DFT results

Task: estimate the r²SCAN result for Mg$_{2}$NiSO$_{3}$ (Amm2) (remark: doubtful: the cell and its end members may not have kept one structure).
Answer: energy of mixing ΔE$_{mix}$ (reference states: Mg$_{2}$NiO$_{4}$ and Mg$_{2}$NiS$_{4}$, both in space group Cmmm) -5.753 meV per atom

Q: What does TPSS give for Mg$_{2}$NiS$_{2}$O$_{2}$ (Cmmm) (remark: doubtful: it includes the strain energy of another functional's geometry)?
A: The energy of mixing ΔE$_{mix}$ (reference states: Mg$_{2}$NiO$_{4}$ and Mg$_{2}$NiS$_{4}$, both in space group Cmmm) is 167.0 meV per atom.